First-principles data

Ag2In3Sn2 (space group C2/m, No. 12) / SG4 / calculated band gap E_g 0.00 eV
Fe3Co2Ni (space group P4mm, No. 99), (110) surface, 6.9 Å film / DFT (PBEsol) / work function 4.74 eV
Hf4S5Se2Te (space group Cm), Br substituting for S (site 2 of 5), 1 in 20 / r2SCAN+D3(BJ) / a 25.30 Å / b-axis length 3.700 Å / cell length c 6.401 Å / average nearest-neighbor distance at the 3-coordinate dopant site 2.814 Å / ΔV_atom/V_atom 0.282 %
MnAu6Cd2 (space group C2/m, No. 12) / DFT (PBEsol) (remark: not the ground state) / cell volume per atom 17.2 Å³/atom